DFT results

DFT (r2SCAN) gives Cu4Sc3Ge4 (Immm) an intraband plasma energy at the r2SCAN level of 3.15 eV, a 300 K resistivity of 8-nm-wide square nanowires calculated with the r²SCAN functional of 35.0 μΩ cm, a phonon-limited resistivity at 77 K from the Ziman formula (r2SCAN) of 2.89 μΩ cm, an electron transport lifetime τ_tr at 300 K (Drude model, r2SCAN) of 25.0 fs, a phonon-limited (1/ρ)(dρ/dT) at T = 300 K from r2SCAN of 0.367 % per K and a resistivity anisotropy ρ_max/ρ_min (r2SCAN) of 2.55. the bands' velocities (r2SCAN, with PBEsol's spin-orbit correction) gives Hf3BeN (Cmcm) an intraband plasma energy at the r2SCAN level of 3.67 eV. DFT (r2SCAN) predicts that LaIr2Ge2 (P4/nmm) has an intraband plasma energy at the r2SCAN level of 3.84 eV, a 300 K resistivity of 8-nm-wide square nanowires calculated with the r²SCAN functional of 48.2 μΩ cm, a phonon-limited resistivity at 77 K from the Ziman formula (r2SCAN) of 9.69 μΩ cm, an electron transport lifetime τ_tr at 300 K (Drude model, r2SCAN) of 6.7 fs, a phonon-limited (1/ρ)(dρ/dT) at T = 300 K from r2SCAN of 0.349 % per K and a resistivity anisotropy ρ_max/ρ_min (r2SCAN) of 4.48. DFT (r2SCAN) gives Pt3NiSi4 (P21/m) an intraband plasma energy at the r2SCAN level of 4.42 eV, a 300 K resistivity of 8-nm-wide square nanowires calculated with the r²SCAN functional of 32.1 μΩ cm, a phonon-limited resistivity at 77 K from the Ziman formula (r2SCAN) of 3.84 μΩ cm, an electron transport lifetime τ_tr at 300 K (Drude model, r2SCAN) of 10.9 fs, a phonon-limited (1/ρ)(dρ/dT) at T = 300 K from r2SCAN of 0.366 % per K and a resistivity anisotropy ρ_max/ρ_min (r2SCAN) of 1.58. DFT (r2SCAN) predicts that ordered Hf0.5Ti1.5N (Amm2) has an intraband plasma energy at the r2SCAN level of 3.80 eV, a 300 K resistivity of 8-nm-wide square nanowires calculated with the r²SCAN functional of 20.7 μΩ cm, a phonon-limited resistivity at 77 K from the Ziman formula (r2SCAN) of 2.26 μΩ cm, an electron transport lifetime τ_tr at 300 K (Drude model, r2SCAN) of 12.0 fs, a phonon-limited (1/ρ)(dρ/dT) at T = 300 K from r2SCAN of 0.439 % per K and a maximum-to-minimum directional resistivity ratio of 3.38. the bands' velocities (r2SCAN, with PBEsol's spin-orbit correction) gives Sc2SbS (R-3m) (spin-orbit: if heavy) an intraband plasma energy at the r2SCAN level of 3.85 eV. DFT (r2SCAN) predicts that Al2Li3 (R-3m) has an intraband plasma energy at the r2SCAN level of 5.35 eV, a 300 K resistivity of 8-nm-wide square nanowires calculated with the r²SCAN functional of 28.3 μΩ cm, a phonon-limited electrical resistivity at 77 K from the Ziman formula of 1.03 μΩ cm, an electron transport lifetime τ_tr at 300 K (Drude model, r2SCAN) of 16.3 fs, a phonon-limited (1/ρ)(dρ/dT) at T = 300 K from r2SCAN of 0.405 % per K and a resistivity anisotropy ρ_max/ρ_min (r2SCAN) of 1.26. DFT (r2SCAN) predicts that 312 MAX phase Ti3GeC2 has an intraband plasma energy at the r2SCAN level of 4.22 eV, a 300 K resistivity of 8-nm-wide square nanowires calculated with the r²SCAN functional of 28.6 μΩ cm, a phonon-limited resistivity at 77 K from the Ziman formula (r2SCAN) of 1.83 μΩ cm, an electron transport lifetime τ_tr at 300 K (Drude model, r2SCAN) of 16.3 fs, a phonon-limited (1/ρ)(dρ/dT) at T = 300 K from r2SCAN of 0.427 % per K and a resistivity anisotropy ρ_max/ρ_min (r2SCAN) of 1.40. DFT (r2SCAN) predicts that NiTmGe2 (Cmcm) has an intraband plasma energy at the r2SCAN level of 4.75 eV, a 300 K resistivity of 8-nm-wide square nanowires calculated with the r²SCAN functional of 36.4 μΩ cm, a phonon-limited resistivity at 77 K from the Ziman formula (r2SCAN) of 5.05 μΩ cm, an electron mean free time in the Drude model at 300 K of 8.0 fs, a phonon-limited (1/ρ)(dρ/dT) at T = 300 K from r2SCAN of 0.353 % per K and a resistivity anisotropy ρ_max/ρ_min (r2SCAN) of 2.14. the bands' velocities (r2SCAN, with PBEsol's spin-orbit correction) predicts that ordered Hf0.75Zr0.25C (Pm-3m) has an intraband plasma energy at the r2SCAN level of 3.18 eV. DFT (r2SCAN) predicts that HgAuMg4 (Pmc21) has an intraband plasma energy at the r2SCAN level of 5.94 eV, a 300 K resistivity of 8-nm-wide square nanowires calculated with the r²SCAN functional of 19.5 μΩ cm, a phonon-limited resistivity at 77 K from the Ziman formula (r2SCAN) of 1.85 μΩ cm, an electron transport lifetime τ_tr at 300 K (Drude model, r2SCAN) of 14.5 fs, a phonon-limited (1/ρ)(dρ/dT) at T = 300 K from r2SCAN of 0.354 % per K and a maximum-to-minimum directional resistivity ratio of 1.51. DFT (r2SCAN) gives NiScSi (Pnma) an intraband plasma energy at the r2SCAN level of 3.38 eV, a 300 K resistivity of 8-nm-wide square nanowires calculated with the r²SCAN functional of 29.1 μΩ cm, a phonon-limited electrical resistivity at 77 K from the Ziman formula of 4.75 μΩ cm, an electron transport lifetime τ_tr at 300 K (Drude model, r2SCAN) of 11.7 fs, a phonon-limited (1/ρ)(dρ/dT) at T = 300 K from r2SCAN of 0.378 % per K and a resistivity anisotropy ρ_max/ρ_min (r2SCAN) of 3.46. DFT (r2SCAN) gives MoGeSi (P4/nmm) an intraband plasma energy at the r2SCAN level of 2.53 eV, a 300 K resistivity of 8-nm-wide square nanowires calculated with the r²SCAN functional of 35.9 μΩ cm, a phonon-limited resistivity at 77 K from the Ziman formula (r2SCAN) of 1.46 μΩ cm, an electron transport lifetime τ_tr at 300 K (Drude model, r2SCAN) of 49.5 fs, a phonon-limited (1/ρ)(dρ/dT) at T = 300 K from r2SCAN of 0.405 % per K and a maximum-to-minimum directional resistivity ratio of 1.51. DFT (r2SCAN) predicts that Tl4Mg7La3 (C2/m) has an intraband plasma energy at the r2SCAN level of 2.58 eV, a 300 K resistivity of 8-nm-wide square nanowires calculated with the r²SCAN functional of 60.3 μΩ cm, a phonon-limited resistivity at 77 K from the Ziman formula (r2SCAN) of 11.88 μΩ cm, an electron transport lifetime τ_tr at 300 K (Drude model, r2SCAN) of 12.1 fs, a temperature coefficient of the phonon-limited resistivity at 300 K of 0.350 % per K and a resistivity anisotropy ρ_max/ρ_min (r2SCAN) of 2.47. DFT (r2SCAN) predicts that Rh7Er4Ge6 (Im-3m) has an intraband plasma energy at the r2SCAN level of 2.89 eV, a 300 K resistivity of 8-nm-wide square nanowires calculated with the r²SCAN functional of 71.5 μΩ cm, a phonon-limited resistivity at 77 K from the Ziman formula (r2SCAN) of 7.63 μΩ cm, an electron transport lifetime τ_tr at 300 K (Drude model, r2SCAN) of 12.1 fs, a phonon-limited (1/ρ)(dρ/dT) at T = 300 K from r2SCAN of 0.361 % per K and a resistivity anisotropy ρ_max/ρ_min (r2SCAN) of 1.00. DFT (r2SCAN) predicts that ZnTi4N3 (P63/mmc) has an intraband plasma energy at the r2SCAN level of 3.12 eV, a 300 K resistivity of 8-nm-wide square nanowires calculated with the r²SCAN functional of 74.9 μΩ cm, a phonon-limited resistivity at 77 K from the Ziman formula (r2SCAN) of 10.07 μΩ cm, an electron transport lifetime τ_tr at 300 K (Drude model, r2SCAN) of 7.5 fs, a phonon-limited (1/ρ)(dρ/dT) at T = 300 K from r2SCAN of 0.391 % per K and a resistivity anisotropy ρ_max/ρ_min (r2SCAN) of 1.45. DFT (r2SCAN) gives Ho3S4 (Cmmm) an intraband plasma energy at the r2SCAN level of 3.83 eV, a 300 K resistivity of 8-nm-wide square nanowires calculated with the r²SCAN functional of 48.7 μΩ cm, a phonon-limited resistivity at 77 K from the Ziman formula (r2SCAN) of 3.87 μΩ cm, an electron transport lifetime τ_tr at 300 K (Drude model, r2SCAN) of 13.4 fs, a phonon-limited (1/ρ)(dρ/dT) at T = 300 K from r2SCAN of 0.368 % per K and a resistivity anisotropy ρ_max/ρ_min (r2SCAN) of 1.19. the bands' velocities (r2SCAN, with PBEsol's spin-orbit correction) gives Y3As2Te (P-3m1) an intraband plasma energy at the r2SCAN level of 3.41 eV. DFT (r2SCAN) gives Zn2Zr4O (C2/m) an intraband plasma energy at the r2SCAN level of 3.64 eV, a 300 K resistivity of 8-nm-wide square nanowires calculated with the r²SCAN functional of 54.6 μΩ cm, a phonon-limited electrical resistivity at 77 K from the Ziman formula of 14.38 μΩ cm, an electron transport lifetime τ_tr at 300 K (Drude model, r2SCAN) of 4.4 fs, a phonon-limited (1/ρ)(dρ/dT) at T = 300 K from r2SCAN of 0.360 % per K and a resistivity anisotropy ρ_max/ρ_min (r2SCAN) of 3.25. DFT (r2SCAN) predicts that Cu2KSe2 (I4/mmm) has an intraband plasma energy at the r2SCAN level of 2.65 eV, a 300 K resistivity of 8-nm-wide square nanowires calculated with the r²SCAN functional of 48.8 μΩ cm, a phonon-limited electrical resistivity at 77 K from the Ziman formula of 9.12 μΩ cm, an electron transport lifetime τ_tr at 300 K (Drude model, r2SCAN) of 15.0 fs, a phonon-limited (1/ρ)(dρ/dT) at T = 300 K from r2SCAN of 0.348 % per K and a resistivity anisotropy ρ_max/ρ_min (r2SCAN) of 7.18. DFT (r2SCAN) predicts that In4NiLa (Cmcm) has an intraband plasma energy at the r2SCAN level of 4.12 eV, a 300 K resistivity of 8-nm-wide square nanowires calculated with the r²SCAN functional of 36.1 μΩ cm, a phonon-limited resistivity at 77 K from the Ziman formula (r2SCAN) of 4.72 μΩ cm, an electron mean free time in the Drude model at 300 K of 12.45 fs, a phonon-limited (1/ρ)(dρ/dT) at T = 300 K from r2SCAN of 0.345 % per K and a resistivity anisotropy ρ_max/ρ_min (r2SCAN) of 2.18. DFT (r2SCAN) predicts that Sc5Se7 (C2/m) has an intraband plasma energy at the r2SCAN level of 1.87 eV, a 300 K resistivity of 8-nm-wide square nanowires calculated with the r²SCAN functional of 69.0 μΩ cm, a phonon-limited resistivity at 77 K from the Ziman formula (r2SCAN) of 12.72 μΩ cm, an electron transport lifetime τ_tr at 300 K (Drude model, r2SCAN) of 13.7 fs, a phonon-limited (1/ρ)(dρ/dT) at T = 300 K from r2SCAN of 0.376 % per K and a maximum-to-minimum directional resistivity ratio of 10.35. DFT (r2SCAN) predicts that Rh3Ca2Si5 (C2/c) has an intraband plasma energy at the r2SCAN level of 1.95 eV, a 300 K resistivity of 8-nm-wide square nanowires calculated with the r²SCAN functional of 138.0 μΩ cm, a phonon-limited resistivity at 77 K from the Ziman formula (r2SCAN) of 14.42 μΩ cm, an electron transport lifetime τ_tr at 300 K (Drude model, r2SCAN) of 12.0 fs, a phonon-limited (1/ρ)(dρ/dT) at T = 300 K from r2SCAN of 0.380 % per K and a resistivity anisotropy ρ_max/ρ_min (r2SCAN) of 1.82. the bands' velocities (r2SCAN, with PBEsol's spin-orbit correction) gives Pb5Te6 (C2/m) an intraband plasma energy at the r2SCAN level of 2.18 eV. DFT (r2SCAN) predicts that MoTaN (P4/nmm) has an intraband plasma energy at the r2SCAN level of 5.53 eV, a 300 K resistivity of 8-nm-wide square nanowires calculated with the r²SCAN functional of 23.9 μΩ cm, a phonon-limited resistivity at 77 K from the Ziman formula (r2SCAN) of 1.71 μΩ cm, an electron transport lifetime τ_tr at 300 K (Drude model, r2SCAN) of 12.9 fs, a phonon-limited (1/ρ)(dρ/dT) at T = 300 K from r2SCAN of 0.386 % per K and a resistivity anisotropy ρ_max/ρ_min (r2SCAN) of 7.36. DFT (r2SCAN) predicts that Mg2Cd5In5 (C2/m) has an intraband plasma energy at the r2SCAN level of 8.22 eV, a 300 K resistivity of 8-nm-wide square nanowires calculated with the r²SCAN functional of 24.0 μΩ cm, a phonon-limited resistivity at 77 K from the Ziman formula (r2SCAN) of 2.82 μΩ cm, an electron transport lifetime τ_tr at 300 K (Drude model, r2SCAN) of 5.8 fs, a phonon-limited (1/ρ)(dρ/dT) at T = 300 K from r2SCAN of 0.340 % per K and a maximum-to-minimum directional resistivity ratio of 1.14. the bands' velocities (r2SCAN, with PBEsol's spin-orbit correction) predicts that CaPtZn2 (Cmcm) (spin-orbit: if heavy) has an intraband plasma energy at the r2SCAN level of 4.32 eV. DFT (r2SCAN) gives Ni4Sb3Te5 (R3) an intraband plasma energy at the r2SCAN level of 3.50 eV, a 300 K resistivity of 8-nm-wide square nanowires calculated with the r²SCAN functional of 49.6 μΩ cm, a phonon-limited resistivity at 77 K from the Ziman formula (r2SCAN) of 5.97 μΩ cm, an electron transport lifetime τ_tr at 300 K (Drude model, r2SCAN) of 12.1 fs, a phonon-limited (1/ρ)(dρ/dT) at T = 300 K from r2SCAN of 0.352 % per K and a resistivity anisotropy ρ_max/ρ_min (r2SCAN) of 1.12. DFT (r2SCAN) gives In2Li3 (R-3m) an intraband plasma energy at the r2SCAN level of 5.49 eV, a 300 K resistivity of 8-nm-wide square nanowires calculated with the r²SCAN functional of 27.5 μΩ cm, a phonon-limited electrical resistivity at 77 K from the Ziman formula of 1.89 μΩ cm, an electron transport lifetime τ_tr at 300 K (Drude model, r2SCAN) of 13.9 fs, a phonon-limited (1/ρ)(dρ/dT) at T = 300 K from r2SCAN of 0.371 % per K and a resistivity anisotropy ρ_max/ρ_min (r2SCAN) of 1.55. DFT (r2SCAN) gives Th2C3 (dithorium tricarbide) (I-43d) an intraband plasma energy at the r2SCAN level of 2.23 eV, a 300 K resistivity of 8-nm-wide square nanowires calculated with the r²SCAN functional of 160.1 μΩ cm, a phonon-limited resistivity at 77 K from the Ziman formula (r2SCAN) of 15.31 μΩ cm, an electron transport lifetime τ_tr at 300 K (Drude model, r2SCAN) of 7.7 fs, a temperature coefficient of the phonon-limited resistivity at 300 K of 0.400 % per K and a resistivity anisotropy ρ_max/ρ_min (r2SCAN) of 1.00. DFT (r2SCAN) predicts that Hg2Mg3Ba (C2/m) has an intraband plasma energy at the r2SCAN level of 3.43 eV, a 300 K resistivity of 8-nm-wide square nanowires calculated with the r²SCAN functional of 38.5 μΩ cm, a phonon-limited resistivity at 77 K from the Ziman formula (r2SCAN) of 9.80 μΩ cm, an electron transport lifetime τ_tr at 300 K (Drude model, r2SCAN) of 8.8 fs, a phonon-limited (1/ρ)(dρ/dT) at T = 300 K from r2SCAN of 0.347 % per K and a maximum-to-minimum directional resistivity ratio of 2.39. DFT (r2SCAN) gives La7Pt5 (C2/m) an intraband plasma energy at the r2SCAN level of 2.44 eV, a 300 K resistivity of 8-nm-wide square nanowires calculated with the r²SCAN functional of 132.7 μΩ cm, a phonon-limited resistivity at 77 K from the Ziman formula (r2SCAN) of 27.64 μΩ cm, an electron transport lifetime τ_tr at 300 K (Drude model, r2SCAN) of 6.8 fs, a phonon-limited (1/ρ)(dρ/dT) at T = 300 K from r2SCAN of 0.339 % per K and a maximum-to-minimum directional resistivity ratio of 1.34.